We ran rev-vdW-DF2 on the reaction RuH(PF3)2* → Ru(PF3)2* + H* on Ru/Si-terminated CsCl-type RuSi(110) and found that its Ru-H distance in the transition state (breaking bond) is 2.87 Å, its magnitude of the transition state's imaginary frequency (rigid slab) is 73 cm-1, its net Bader charge on the adsorbate in the transition state is -0.77 e and its zero-point correction to the forward barrier is -0.08 eV.

When RuH(ad) + H(ad) → Ru(ad) + H$_{2}$(ad) on Ru(0001) is calculated with rev-vdW-DF2, the Ru-H distance in the transition state (breaking bond) is 2.98 Å, the H-H distance in the transition state (forming bond) is 1.13 Å, the magnitude of the transition state's imaginary frequency (rigid slab) is 703 cm-1, the net Bader charge on the adsorbate in the transition state is -0.17 e and the zero-point correction to the forward barrier is -0.06 eV.